r2SCAN run on NiSO4 (nickel sulphate) (space group Cmcm), neutral missing S atom, supercell size: 48 atoms (remark: not the ground state) finished: mean radial shift ⟨Δr⟩ of the defect's first neighbours (negative if inward) = -0.260 angstrom, largest displacement magnitude among host-lattice atoms = 1.465 angstrom
r2SCAN run on NaBiF6 (sodium hexafluorobismuthate) (space group R-3), neutral missing Na atom, supercell size: 32 atoms finished: mean radial shift ⟨Δr⟩ of the defect's first neighbours (negative if inward) = 0.036 angstrom, largest displacement magnitude among host-lattice atoms = 0.074 angstrom
r2SCAN run on AlAs7Ga2In4 (space group R3m), neutral antisite Al on the Ga sublattice (site 1 of 2), supercell size: 56 atoms finished: mean radial shift ⟨Δr⟩ of the defect's first neighbours (negative if inward) = -0.004 angstrom, largest displacement magnitude among host-lattice atoms = 0.004 angstrom
r2SCAN run on InS4Sc6 (space group P21/m), neutral missing Sc atom (3-fold site), supercell size: 44 atoms finished: mean radial shift ⟨Δr⟩ of the defect's first neighbours (negative if inward) = -0.007 angstrom, largest displacement magnitude among host-lattice atoms = 0.280 angstrom
r2SCAN run on Co7V (space group Fm-3m), neutral missing Co atom (next to 10 Co and 2 V), supercell size: 32 atoms (remark: doubtful) finished: mean radial shift ⟨Δr⟩ of the defect's first neighbours (negative if inward) = -0.022 angstrom, largest displacement magnitude among host-lattice atoms = 0.105 angstrom
r2SCAN run on B2Ba2CaPt7 (space group C2/m), neutral antisite Pt on the Ba sublattice, supercell size: 36 atoms finished: mean radial shift ⟨Δr⟩ of the defect's first neighbours (negative if inward) = -0.053 angstrom, largest displacement magnitude among host-lattice atoms = 0.371 angstrom
r2SCAN run on Al8Cu2Ni3Rh3 (space group P4/mmm), neutral antisite Rh on the Al sublattice (14-fold site), supercell size: 32 atoms finished: mean radial shift ⟨Δr⟩ of the defect's first neighbours (negative if inward) = 0.038 angstrom, largest displacement magnitude among host-lattice atoms = 0.168 angstrom
r2SCAN run on AuCu2Zn (space group P4/mmm), neutral antisite Cu on the Zn sublattice, supercell size: 32 atoms finished: mean radial shift ⟨Δr⟩ of the defect's first neighbours (negative if inward) = -0.015 angstrom, largest displacement magnitude among host-lattice atoms = 0.018 angstrom
r2SCAN run on BaLaO5Ti2 (space group P4/mmm), neutral antisite Ti on the La sublattice, supercell size: 36 atoms finished: mean radial shift ⟨Δr⟩ of the defect's first neighbours (negative if inward) = -0.006 angstrom, largest displacement magnitude among host-lattice atoms = 0.110 angstrom
r2SCAN run on GaPd5Zr (space group P4/mmm), neutral missing Pd atom (12-fold site), supercell size: 28 atoms finished: mean radial shift ⟨Δr⟩ of the defect's first neighbours (negative if inward) = -0.030 angstrom, largest displacement magnitude among host-lattice atoms = 0.031 angstrom
PBEsol run on AlGa4Y (space group Pmma), neutral antisite Al on the Ga sublattice (next to 1 Al, 8 Ga and 3 Y), supercell size: 48 atoms finished: mean radial shift ⟨Δr⟩ of the defect's first neighbours (negative if inward) = -0.013 angstrom, largest displacement magnitude among host-lattice atoms = 0.049 angstrom
PBEsol run on O6Ti2Zr (space group C2), neutral missing O atom (site 3 of 3), supercell size: 36 atoms finished: mean radial shift ⟨Δr⟩ of the defect's first neighbours (negative if inward) = -0.198 angstrom, largest displacement magnitude among host-lattice atoms = 0.623 angstrom
r2SCAN run on Al5Cu3Ir2 (space group C2/m), neutral antisite Al on the Ir sublattice, supercell size: 30 atoms finished: mean radial shift ⟨Δr⟩ of the defect's first neighbours (negative if inward) = 0.028 angstrom, largest displacement magnitude among host-lattice atoms = 0.186 angstrom
r2SCAN run on CrN3TiZr (space group I4mm), neutral missing N atom (next to 4 Cr, 1 Ti and 1 Zr), supercell size: 30 atoms (remark: doubtful) finished: mean radial shift ⟨Δr⟩ of the defect's first neighbours (negative if inward) = 0.028 angstrom, largest displacement magnitude among host-lattice atoms = 0.047 angstrom
r2SCAN run on GePt2Si2 (space group P-1), neutral missing Pt atom (9-fold site), supercell size: 30 atoms finished: mean radial shift ⟨Δr⟩ of the defect's first neighbours (negative if inward) = -0.115 angstrom, largest displacement magnitude among host-lattice atoms = 0.955 angstrom
r2SCAN+D3(BJ) run on S8Sn3Ta (space group P-3m1), neutral antisite Ta on the Sn sublattice (site 1 of 2), supercell size: 36 atoms finished: mean radial shift ⟨Δr⟩ of the defect's first neighbours (negative if inward) = -0.099 angstrom, largest displacement magnitude among host-lattice atoms = 0.159 angstrom